PBEsol ΔSCF on r2SCAN+rVV10 geometries run on SiO2(101) (α-cristobalite, single SiOH: 4.9 nm⁻²), C atom (bonded to H, O and 2 C; one of 4 alike) of intact adsorbed Hf(OiPr)4, surface coverage 0.61 nm⁻² (remark: not checked against measurements; at best metastable, as a reacted form is lower) finished: core-level C 1s binding-energy shift (relative to C bonded to H, O and 2 C in gaseous Hf(OiPr)4) = -0.17 eV